Q: What does DD-PBE0 give for a substitutional nitrogen impurity (N_O) in an amorphous oxide of In and Zn in the atomic ratio 5:1 (at an O site originally bonded to Zn at 2.04 Å, In at 2.27 Å, In at 2.32 Å, In at 2.43 Å, In at 2.53 Å) (remark: a learned potential made the glass; not checked against measurements, and a related check on crystals missed; one site in one model)?
A: The incorporation energy of ½N₂ into the O vacancy (initial charge +2, final charge -1, Fermi energy at the CBM, negative if exothermic) is 0.91 eV.

Q: What does HISS give for a substitutional chlorine impurity (Cl_O) in an amorphous oxide of Ga and Zn in the atomic ratio 2:1 (O site, first coordination shell in the undefected structure: 3 Ga at 1.87, 1.90, 1.94 Å) (remark: a learned potential made the glass; not checked against measurements; one site in one model)?
A: The incorporation energy of ½Cl₂ into the O vacancy (initial charge 0, final charge +1, Fermi energy at the CBM, negative if exothermic) is -1.34 eV and the incorporation energy of ½Cl₂ into the O vacancy (initial charge +2, final charge +1, Fermi energy at the CBM, negative if exothermic) is -3.37 eV.

Q: What does HISS give for a substitutional chlorine impurity (Cl_O) in an amorphous oxide of In and Ga in the atomic ratio 2:1 (O site originally coordinated by two Ga at 1.86 and 1.94 Å and one In at 2.26 Å) (remark: a learned potential made the glass; not checked against measurements; one site in one model)?
A: The incorporation energy of ½Cl₂ into the O vacancy (initial charge 0, final charge +1, Fermi energy at the CBM, negative if exothermic) is -2.70 eV and the incorporation energy of ½Cl₂ into the O vacancy (initial charge +2, final charge +1, Fermi energy at the CBM, negative if exothermic) is -1.47 eV.

Task: estimate the HSE06 (relaxed in HSE06) result for Cl_O in a-InGaZnO₄ (cooling rate 3 K/ps) (oxygen position formerly bound to gallium (1.87 Å), zinc (2.06 Å) and indium (2.12 Å)) (remark: a learned potential made the glass; not checked against measurements; one site in one model).
Answer: incorporation energy of ½Cl₂ into the O vacancy (initial charge 0, final charge +1, Fermi energy at the CBM, negative if exothermic) -2.31 eV and incorporation energy of ½Cl₂ into the O vacancy (initial charge +2, final charge +1, Fermi energy at the CBM, negative if exothermic) -2.55 eV

Task: estimate the r2SCAN result for the nitrogen-on-oxygen substitutional defect in amorphous indium-gallium-zinc oxide (In:Ga:Zn molar ratio of 1:3:2) (at the oxygen position bound to gallium at 1.86, 1.87 and 2.19 Å and to indium at 2.30 Å before defect formation) (remark: a learned potential made the glass; not checked against measurements, and a related check on crystals missed; one site in one model).
Answer: incorporation energy of ½N₂ into the O vacancy (initial charge 0, final charge -1, Fermi energy at the CBM, negative if exothermic) 0.19 eV and incorporation energy of ½N₂ into the O vacancy (initial charge +2, final charge -1, Fermi energy at the CBM, negative if exothermic) 0.16 eV

Task: estimate the r2SCAN result for F on O's site in amorphous In-Ga-Zn oxide (In:Ga:Zn = 3:1:1) (at an O site originally bonded to In at 2.10 Å, In at 2.18 Å, In at 2.23 Å, In at 2.40 Å) (remark: a learned potential made the glass; not checked against measurements; one site in one model).
Answer: incorporation energy of ½F₂ into the O vacancy (initial charge 0, final charge +1, Fermi energy at the CBM, negative if exothermic) -5.07 eV and incorporation energy of ½F₂ into the O vacancy (initial charge +2, final charge +1, Fermi energy at the CBM, negative if exothermic) -4.20 eV

Q: What does DD-PBE0 give for Cl on O's site in amorphous In-Ga-Zn oxide (In:Ga:Zn = 3:2:1) (at an O site originally bonded to Ga at 1.84 Å, In at 2.08 Å, In at 2.11 Å) (remark: a learned potential made the glass; not checked against measurements; one site in one model)?
A: The incorporation energy of ½Cl₂ into the O vacancy (initial charge 0, final charge +1, Fermi energy at the CBM, negative if exothermic) is -1.32 eV and the incorporation energy of ½Cl₂ into the O vacancy (initial charge +2, final charge +1, Fermi energy at the CBM, negative if exothermic) is -1.40 eV.

Task: estimate the DD-PBE0 result for F on O's site in amorphous Ga-Zn oxide (Ga:Zn = 5:1) (at an O site originally bonded to Ga at 1.85 Å, Ga at 1.85 Å, Ga at 1.89 Å) (remark: a learned potential made the glass; not checked against measurements; one site in one model; a lower form of another sort isn't counted).
Answer: incorporation energy of ½F₂ into the O vacancy (initial charge 0, final charge +1, Fermi energy at the CBM, negative if exothermic) -2.48 eV and incorporation energy of ½F₂ into the O vacancy (initial charge +2, final charge +1, Fermi energy at the CBM, negative if exothermic) -3.83 eV

Q: What does DD-PBE0 give for the nitrogen-on-oxygen substitutional defect in amorphous indium-gallium-zinc oxide (In:Ga:Zn molar ratio of 5:1:3) (oxygen position formerly bound to gallium (1.79 Å), zinc (1.88 Å) and indium (2.10 Å)) (remark: a learned potential made the glass; not checked against measurements, and a related check on crystals missed; one site in one model)?
A: The incorporation energy of ½N₂ into the O vacancy (initial charge 0, final charge -1, Fermi energy at the CBM, negative if exothermic) is 1.32 eV and the incorporation energy of ½N₂ into the O vacancy (initial charge +2, final charge -1, Fermi energy at the CBM, negative if exothermic) is 1.37 eV.

Q: What does HSE06 give for a substitutional chlorine impurity (Cl_O) in an amorphous oxide of In and Ga in the atomic ratio 1:1 (O site originally coordinated by two Ga at 1.84 and 1.86 Å and one In at 2.08 Å) (remark: a learned potential made the glass; not checked against measurements; one site in one model; includes a lasting rearrangement of the glass)?
A: The incorporation energy of ½Cl₂ into the O vacancy (initial charge 0, final charge +1, Fermi energy at the CBM, negative if exothermic) is -1.72 eV and the incorporation energy of ½Cl₂ into the O vacancy (initial charge +2, final charge +1, Fermi energy at the CBM, negative if exothermic) is -0.94 eV.

Task: estimate the DD-PBE0 result for the nitrogen-on-oxygen substitutional defect in amorphous indium-gallium-zinc oxide (In:Ga:Zn molar ratio of 2:1:1) (O site originally coordinated by two Ga at 1.83 and 1.84 Å and one Zn at 2.03 Å) (remark: a learned potential made the glass; not checked against measurements, and a related check on crystals missed; one site in one model).
Answer: incorporation energy of ½N₂ into the O vacancy (initial charge 0, final charge -1, Fermi energy at the CBM, negative if exothermic) -0.12 eV and incorporation energy of ½N₂ into the O vacancy (initial charge +2, final charge -1, Fermi energy at the CBM, negative if exothermic) -0.07 eV

Q: What does r2SCAN give for the nitrogen-on-oxygen substitutional defect in amorphous indium-gallium-zinc oxide (In:Ga:Zn molar ratio of 2:1:2) (site-averaged) (remark: a learned potential made the glass; not checked against measurements, and a related check on crystals missed)?
A: The incorporation energy of ½N₂ into the O vacancy (initial charge 0, final charge -1, Fermi energy at the CBM, negative if exothermic) is 0.42 eV and the incorporation energy of ½N₂ into the O vacancy (initial charge +2, final charge -1, Fermi energy at the CBM, negative if exothermic) is 0.94 eV.